DFT results

r2SCAN meta-GGA predicts that MgTi6Ru7 intermetallic (#148) has a modulus of rigidity (G) of 107 GPa and a Young's modulus of 275 GPa.
r2SCAN meta-GGA gives zirconium indium nitride (Zr7In3N2) (#65) a modulus of rigidity (G) of 54 GPa and a Young's modulus of 141 GPa.
r2SCAN+rVV10 gives rubidium tantalum tungsten nitride (Rb4Ta5W10N20) (#38) a modulus of rigidity (G) of 100 GPa and a Young's modulus of 261 GPa.
GGA-PBEsol predicts that Ta3Nb2S2 (I4/mmm) has a modulus of rigidity (G) of 74 GPa and a Young's modulus of 190 GPa.
r2SCAN+rVV10 gives lithium silver arsenide (Li7Ag2As3) (#185) a modulus of rigidity (G) of 27 GPa and a Young's modulus of 68 GPa.
r2SCAN+rVV10 predicts that cesium copper tin selenide (CsCuSnSe3) (#15) has a modulus of rigidity (G) of 10 GPa and a Young's modulus of 26 GPa.
r2SCAN meta-GGA predicts that lithium indium nitride (Li3In17N18) (#8) has a modulus of rigidity (G) of 56 GPa and a Young's modulus of 147 GPa.
r2SCAN+D4 predicts that BiSbTeS2 (Pnma) has a modulus of rigidity (G) of 16 GPa and a Young's modulus of 40 GPa.
r2SCAN+rVV10 gives Cs2Sn2S3 (C2/c) a modulus of rigidity (G) of 6 GPa and a Young's modulus of 15 GPa.
r2SCAN meta-GGA gives ScGeTe3 (P-31m) a modulus of rigidity (G) of 12 GPa and a Young's modulus of 30 GPa.
r2SCAN meta-GGA gives InP3N6 (#122) a modulus of rigidity (G) of 80 GPa and a Young's modulus of 203 GPa.
r2SCAN meta-GGA predicts that Mn2SbAs (#187) has a modulus of rigidity (G) of 34 GPa and a Young's modulus of 85 GPa.
r2SCAN+rVV10 gives lithium vanadium selenide (Li3VSe4) (#121) a modulus of rigidity (G) of 8 GPa and a Young's modulus of 23 GPa.
r2SCAN+rVV10 gives potassium ruthenium hydride (K2RuH6) (#225) a modulus of rigidity (G) of 9 GPa and a Young's modulus of 23 GPa.
r2SCAN meta-GGA predicts that CaCd(AsO4)(OH) (C2/c) has a modulus of rigidity (G) of 30 GPa and a Young's modulus of 80 GPa.
r2SCAN+D4 predicts that yttrium bismuth oxide (Y2BiO2) (#139) has a modulus of rigidity (G) of 38 GPa and a Young's modulus of 97 GPa.
r2SCAN meta-GGA predicts that sodium calcium gold arsenide (NaCaAu2As2) (#164) has a modulus of rigidity (G) of 21 GPa and a Young's modulus of 56 GPa.
r2SCAN meta-GGA gives rubidium hafnium nitride (RbHf4N5) (#166) a modulus of rigidity (G) of 107 GPa and a Young's modulus of 268 GPa.
r2SCAN meta-GGA predicts that Y4CoAu3Pb4 (P-43m) has a modulus of rigidity (G) of 38 GPa and a Young's modulus of 98 GPa.
r2SCAN meta-GGA gives nickel germanide (Ni7Ge3) (#12) a modulus of rigidity (G) of 81 GPa and a Young's modulus of 212 GPa.
r2SCAN+U predicts that Ca8Ni15AlO24(O2)8 (#6) has a modulus of rigidity (G) of 39 GPa and a Young's modulus of 105 GPa.
r2SCAN meta-GGA predicts that BaLaScIrSiO3 (#129) has a modulus of rigidity (G) of 73 GPa and a Young's modulus of 184 GPa.
r2SCAN meta-GGA predicts that Ba4Be4Ge19 (I-43m) has a modulus of rigidity (G) of 55 GPa and a Young's modulus of 129 GPa.
r2SCAN meta-GGA gives BaZr12C9O6 (#12) a modulus of rigidity (G) of 83 GPa and a Young's modulus of 208 GPa.
r2SCAN meta-GGA predicts that Pd2Al (I4/mmm) has a modulus of rigidity (G) of 58 GPa and a Young's modulus of 157 GPa.
r2SCAN meta-GGA predicts that RbHf2Ti3C4O2 (P-3m1) has a modulus of rigidity (G) of 128 GPa and a Young's modulus of 313 GPa.
r2SCAN meta-GGA gives scandium hafnium nitride (ScHf3N4) (#194) a modulus of rigidity (G) of 183 GPa and a Young's modulus of 445 GPa.
r2SCAN meta-GGA gives potassium protactinium phosphide (KPa2P3) (#164) a modulus of rigidity (G) of 33 GPa and a Young's modulus of 85 GPa.
r2SCAN+rVV10 predicts that K2TaNiAs2 (P-4m2) has a modulus of rigidity (G) of 9 GPa and a Young's modulus of 22 GPa.
r2SCAN+rVV10 gives Na2Al2Si2Te2Se5S (#1) a modulus of rigidity (G) of 12 GPa and a Young's modulus of 29 GPa.
r2SCAN meta-GGA gives hafnium aluminum carbide (Hf5Al2C3) (#166) a modulus of rigidity (G) of 124 GPa and a Young's modulus of 293 GPa.
r2SCAN meta-GGA gives Y4MgGeSi2 (I4/mcm) a modulus of rigidity (G) of 47 GPa and a Young's modulus of 116 GPa.